When GaCr$_{2}$N MAX phase is calculated with r²SCAN (remark: metallic, and in good metals electrons carry most of the heat), the bulk over shear modulus is 1.37, the longitudinal sound speed is 6.69 km/s, the transverse sound speed is 4.07 km/s, the mean sound speed is 4.50 km/s, the Debye temperature is 591 K and the minimum lattice thermal conductivity is 1.6 W/(m K).

When Au$_{3}$AgLa$_{4}$ [Pm, No. 6] is calculated with r²SCAN (remark: metallic, and in good metals electrons carry most of the heat), the bulk over shear modulus is 3.84, the longitudinal sound speed is 3.09 km/s, the transverse sound speed is 1.36 km/s, the mean sound speed is 1.54 km/s, the Debye temperature is 151 K and the minimum lattice thermal conductivity is 0.35 W/(m K).

We ran r²SCAN on Mg3Ag2Al [P4/mmm] (remark: metallic, and in good metals electrons carry most of the heat) and found that its bulk over shear modulus is 2.76, its longitudinal sound speed is 4.50 km/s, its transverse sound speed is 2.22 km/s, its mean sound speed is 2.50 km/s, its Debye temperature is 282 K and its minimum lattice thermal conductivity is 0.72 W/(m K).

When ordered YPd$_{2}$Ga$_{0.5}$Al$_{1.5}$ [P-4m2, No. 115] is calculated with r²SCAN (remark: metallic, and in good metals electrons carry most of the heat), the bulk over shear modulus is 5.07, the longitudinal sound speed is 4.62 km/s, the transverse sound speed is 1.83 km/s, the mean sound speed is 2.07 km/s, the Debye temperature is 234 K and the minimum lattice thermal conductivity is 0.66 W/(m K).

When rhombohedral cesium germanium chloride is calculated with r2SCAN+rVV10, the bulk over shear modulus is 1.65, the longitudinal sound speed is 2.85 km/s, the transverse sound speed is 1.65 km/s, the mean sound speed is 1.83 km/s, the Debye temperature is 174 K and the minimum lattice thermal conductivity is 0.35 W/(m K).

We ran r²SCAN on HfLaB$_{4}$ [P6/mmm, No. 191] (remark: metallic, and in good metals electrons carry most of the heat) and found that its bulk over shear modulus is 1.02, its longitudinal sound speed is 6.98 km/s, its transverse sound speed is 4.54 km/s, its mean sound speed is 4.98 km/s, its Debye temperature is 653 K and its minimum lattice thermal conductivity is 1.7 W/(m K).

When AuAgBa$_{4}$O$_{6}$ [Cmcm, No. 63] is calculated with r²SCAN, the bulk over shear modulus is 2.21, the longitudinal sound speed is 4.20 km/s, the transverse sound speed is 2.23 km/s, the mean sound speed is 2.49 km/s, the Debye temperature is 281 K and the minimum lattice thermal conductivity is 0.69 W/(m K).

When BaNH$_{11}$B$_{2}$ [Pnma, No. 62] is calculated with r²SCAN, the bulk over shear modulus is 1.82, the longitudinal sound speed is 3.75 km/s, the transverse sound speed is 2.12 km/s, the mean sound speed is 2.35 km/s, the Debye temperature is 328 K and the minimum lattice thermal conductivity is 0.97 W/(m K).

We ran r²SCAN on Mg$_{3}$Ca$_{4}$ [R-3, No. 148] (remark: metallic, and in good metals electrons carry most of the heat) and found that its bulk over shear modulus is 2.16, its longitudinal sound speed is 4.84 km/s, its transverse sound speed is 2.59 km/s, its mean sound speed is 2.89 km/s, its Debye temperature is 269 K and its minimum lattice thermal conductivity is 0.54 W/(m K).

When Sc2HfP [Cmcm] is calculated with r²SCAN (remark: metallic, and in good metals electrons carry most of the heat), the bulk over shear modulus is 1.52, the longitudinal sound speed is 5.39 km/s, the transverse sound speed is 3.19 km/s, the mean sound speed is 3.54 km/s, the Debye temperature is 390 K and the minimum lattice thermal conductivity is 0.90 W/(m K).

When PrCo2As2 [I4/mmm] is calculated with r²SCAN (remark: metallic, and in good metals electrons carry most of the heat), the bulk over shear modulus is 1.69, the longitudinal sound speed is 4.91 km/s, the transverse sound speed is 2.82 km/s, the mean sound speed is 3.13 km/s, the Debye temperature is 364 K and the minimum lattice thermal conductivity is 0.89 W/(m K).

When InSb2S4F [C2/m] is calculated with r2SCAN+rVV10, the bulk over shear modulus is 1.63, the longitudinal sound speed is 3.48 km/s, the transverse sound speed is 2.02 km/s, the mean sound speed is 2.24 km/s, the Debye temperature is 235 K and the minimum lattice thermal conductivity is 0.52 W/(m K).